DFT results

| formula | space group | case | theory | result |
|---|---|---|---|---|
| Sc<sub>5</sub>Rh<sub>6</sub>Al | Immm | - | r2SCAN | bare plasma frequency ω<sub>pl</sub> 3.37 eV; Fermi velocity v<sub>F</sub> (rms) 5.56 ×10⁵ m/s; resistivity–mean free path product (ρλ) 25.5 ×10⁻¹⁶ Ω m²; minimum plasma frequency 3.23 eV; maximum plasma energy ħω_p 3.58 eV; ρλ product along the best axis 22.9 ×10⁻¹⁶ Ω m² |
| Ge<sub>2</sub>Te<sub>2</sub>S | Cmc2<sub>1</sub> | - | r2SCAN+rVV10 | bare plasma frequency ω<sub>pl</sub> 3.04 eV; Fermi velocity v<sub>F</sub> (rms) 4.89 ×10⁵ m/s; resistivity–mean free path product (ρλ) 28.5 ×10⁻¹⁶ Ω m²; minimum plasma frequency 1.84 eV; maximum plasma energy ħω_p 3.77 eV; ρλ product along the best axis 18.3 ×10⁻¹⁶ Ω m² |
| ZrTe4Cl6 | P-1 | - | r2SCAN+rVV10 | V<sub>zz</sub> at the Zr nucleus -3.32 ×10²¹ V/m²; EFG asymmetry parameter η at the Zr site 0.43; magnitude of C<sub>Q</sub>(Zr) 14.1 MHz; highest Zr NQR frequency 4.10 MHz |
| BaSnSb | P-6m2 | - | r2SCAN+rVV10 | Ba 5p PDOS per atom integrated over occupied states 6.0; occupied Ba 5p band centre relative to E<sub>F</sub> -14.18 eV; Sn 5s PDOS per atom integrated over occupied states 1.7; occupied Sn 5s band centre relative to E<sub>F</sub> -6.92 eV; Sn 5p PDOS per atom integrated over occupied states 2.9; occupied Sn 5p band centre relative to E<sub>F</sub> -2.61 eV |
| Sr3NiIrO6 | R-3c | - | r2SCAN+U | net spin moment 0.09 Bohr magnetons per atom |
| monazite-type CaSeO4 | P21/c | - | r2SCAN | slope of E<sub>g</sub> versus pressure 40.2 meV/GPa; computed band gap volume deformation potential -2.80 eV; computed derivative of the smallest direct gap with respect to ln V -2.80 eV; bulk modulus of elasticity 69.6 GPa |
| Y<sub>3</sub>Rh<sub>9</sub>Ga<sub>3</sub>Si<sub>2</sub> | P-62m | - | r2SCAN | absorptive part ε<sub>2</sub> of the interband dielectric function averaged from 800 to 2500 nm 38 |
| La3YRh8 | R3m | - | r2SCAN | V/N 18.4 Å³ per atom |
| La2SiO5 | C2/c | - | r2SCAN | K/μ 1.88; v<sub>l</sub> 4.65 km s⁻¹; v<sub>t</sub> 2.59 km s⁻¹; Debye velocity 2.89 km s⁻¹; Debye characteristic temperature 339 K; amorphous limit of the lattice thermal conductivity 0.85 W/mK |
| Ag<sub>3</sub>TaTe<sub>4</sub> | P-43m | - | r2SCAN+rVV10 | electron effective mass m* 1.10 m_e |
| MnAsTe<sub>4</sub> | P2/m | - | r2SCAN+rVV10 | μ<sub>0M</sub> 0.19 T; spin polarization at E<sub>F</sub> 13 % |
| La<sub>2</sub>Mg<sub>3</sub>Ni<sub>2</sub>Zn | Cm | - | r2SCAN | ⟨V<sub>Bader</sub>⟩(La) 25.8 Å^3; ⟨V<sub>Bader</sub>⟩(Mg) 10.3 Å^3; ⟨V<sub>Bader</sub>⟩(Ni) 30.3 Å^3; ⟨V<sub>Bader</sub>⟩(Zn) 23.9 Å^3 |
| Li<sub>3</sub>AlGeO<sub>5</sub> | Pna2<sub>1</sub> | - | HSE06 | computed smallest direct gap 6.09 eV; computed E<sub>gap</sub> with SO coupling 6.05 eV |
| Mg2Ir3Zn6 | C2/m | - | r2SCAN | lightness in the CIE L*a*b* color space 73; CIELAB a* 4; CIELAB b* (+ yellow, − blue) 1; chroma in the CIE L*a*b* colour space 4 |
| NaMnF<sub>4</sub> | P2<sub>1</sub>/c | - | r2SCAN+U | mean atomic spin moment of manganese including its induced spin density 4 μB |
| Y<sub>2</sub>MnAgC | P4/mmm | - | r2SCAN | Y 4d PDOS per atom integrated over occupied states 2.1; occupied Y 4d band centre relative to E<sub>F</sub> -2.14 eV; Mn 3d PDOS per atom integrated over occupied states 5.5; occupied Mn 3d band centre relative to E<sub>F</sub> -2.84 eV; Ag 4d PDOS per atom integrated over occupied states 9.7; occupied Ag 4d band centre relative to E<sub>F</sub> -5.05 eV |
| RbLiTl2Te2 | Pmc21 | - | r2SCAN+rVV10 | Rb 4p PDOS per atom integrated over occupied states 6.0; centroid of the occupied Rb 4p PDOS (E<sub>VBM</sub> = 0) -11.05 eV; Tl 6s PDOS per atom integrated over occupied states 1.8; centroid of the occupied Tl 6s PDOS (E<sub>VBM</sub> = 0) -4.80 eV; Tl 6p PDOS per atom integrated over occupied states 1.2; Te 5s PDOS per atom integrated over occupied states 1.8 |
| Li<sub>4</sub>ZnFeO<sub>6</sub> | C2 | - | r2SCAN+U | V/N 8.5 Å³ per atom |
| Cs<sub>2</sub>LiCuCl<sub>4</sub> | Fddd | - | r2SCAN+rVV10 | Cs 5p PDOS per atom integrated over occupied states 6.0; centroid of the occupied Cs 5p PDOS (E<sub>VBM</sub> = 0) -8.43 eV; Cu 3d PDOS per atom integrated over occupied states 9.9; centroid of the occupied Cu 3d PDOS (E<sub>VBM</sub> = 0) -0.53 eV; Cl 3p PDOS per atom integrated over occupied states 5.7; centroid of the occupied Cl 3p PDOS (E<sub>VBM</sub> = 0) -3.59 eV |
| ScSnNbO<sub>6</sub> | P4<sub>2</sub>nm | - | r2SCAN | V<sub>zz</sub> at the Nb nucleus 5.32 ×10²¹ V/m²; EFG asymmetry parameter η at the Nb site 0.89; magnitude of C<sub>Q</sub>(Nb) 41.2 MHz; highest Nb NQR frequency 6.40 MHz |
| Ir<sub>4</sub>SnBi<sub>12</sub> | Im-3 | Mössbauer hyperfine parameters of 193Ir | r2SCAN+rVV10 | Ir Mössbauer isomer shift with respect to iridium metal -0.71 mm/s |
| Sr<sub>4</sub>GaSb<sub>4</sub> | P4<sub>2</sub>/nmc | - | r2SCAN+rVV10 | R(450 nm) 32 %; R(550 nm) 32 %; R(633 nm) 28 %; R(650 nm) 28 % |
| BaPd<sub>4</sub>Bi<sub>2</sub> | I4/mcm | - | r2SCAN | ratio of absorption cross-section to particle volume for a small sphere suspended in water at wavelengths of 400 to 700 nm 19 μm²/μm³; ratio of absorption cross-section to particle volume for a small sphere suspended in water at wavelengths of 700 to 1350 nm 8.8 μm²/μm³ |
| Ca<sub>4</sub>PtAgAu<sub>2</sub> | R-3m | - | r2SCAN | hyperbolic bandwidth 0.00 eV; absorptive part ε<sub>2</sub> of the interband dielectric function averaged from 800 to 2500 nm 9.7 |